First-principles data

When the reaction Mo(EtCp)* + O* → Mo(cyclo[C(CHCH3)CHCHCHCH])* + OH* on Mo(110) is calculated with RPBE//rev-vdW-DF2 (remark: the barrier may be too low, as DFT didn't follow the whole path), the ETS − EIS, with the reactants adsorbed separately as the initial state is 1.44 eV.